{"compound": "RhRu3Sc4", "space_group": "#139", "method": "r2SCAN", "electronic DOS at the Fermi energy [per eV per atom]": 0.54}
{"compound": "Ir6Ru2V", "space_group": "#12", "method": "r2SCAN", "electronic DOS at the Fermi energy [per eV per atom]": 0.95}
{"compound": "InMgSc2C", "space_group": "#123", "method": "r2SCAN", "electronic DOS at the Fermi energy [per eV per atom]": 0.50}
{"compound": "ZrNbRh6", "space_group": "P63/mmc", "method": "r2SCAN", "electronic DOS at the Fermi energy [per eV per atom]": 0.71}
{"compound": "Cr4NbTi", "space_group": "#216", "method": "r2SCAN", "electronic DOS at the Fermi energy [per eV per atom]": 0.55}
{"compound": "Pd6Si2B", "space_group": "P-62m", "method": "r2SCAN", "electronic DOS at the Fermi energy [per eV per atom]": 0.33}
{"compound": "Pt2RhMg4", "space_group": "#166", "method": "r2SCAN", "electronic DOS at the Fermi energy [per eV per atom]": 0.28}
{"compound": "In8CuCa2", "space_group": "#123", "method": "r2SCAN", "electronic DOS at the Fermi energy [per eV per atom]": 0.40}
{"compound": "InAuPt2", "space_group": "#139", "method": "r2SCAN", "electronic DOS at the Fermi energy [per eV per atom]": 0.27}
{"compound": "CrMo4V5", "space_group": "#123", "method": "r2SCAN", "electronic DOS at the Fermi energy [per eV per atom]": 0.75}
{"compound": "Rh2AgB", "space_group": "R-3m", "method": "r2SCAN", "electronic DOS at the Fermi energy [per eV per atom]": 0.49}
{"compound": "AgAc2O4", "space_group": "#139", "method": "r2SCAN", "electronic DOS at the Fermi energy [per eV per atom]": 0.083}
{"compound": "YCu11Al", "space_group": "C2/m", "method": "r2SCAN", "electronic DOS at the Fermi energy [per eV per atom]": 0.36}
{"compound": "AgPd6Mo2", "space_group": "#187", "method": "r2SCAN", "electronic DOS at the Fermi energy [per eV per atom]": 0.76}
{"compound": "Y8GeSi3Te4", "space_group": "#166", "method": "r²SCAN+rVV10", "electronic DOS at the Fermi energy [per eV per atom]": 0.12}
{"compound": "TiAgB", "space_group": "R-3m", "method": "r2SCAN", "electronic DOS at the Fermi energy [per eV per atom]": 0.45}